When AgCl$_{6}$PbPu (space group No. 102) is calculated with r²SCAN+rVV10, the formation enthalpy is -1.7 eV/atom.
When Ca$_{2}$Ga$_{2}$Sn (space group No. 65) is calculated with r²SCAN, the intensity reflection coefficient at 450 nm is 57 %, the intensity reflection coefficient at 550 nm is 57 %, the intensity reflection coefficient at 633 nm is 60 % and the intensity reflection coefficient at 650 nm is 61 %.